r²SCAN run on Ba2Ag2ZnO2Se2 (space group No. 64), (510) surface finished: surface formation energy = 0.6 J/m^2
r²SCAN run on Sc2HfCO2 (space group No. 194), (10-11) surface finished: surface formation energy = 1.7 J/m^2
r²SCAN run on NaLiNi2Ga3 (space group No. 160) finished: incompressibility = 46 GPa
r²SCAN run on Mn6Sn2C (space group No. 225) finished: ΔHf = -0.1 eV atom⁻¹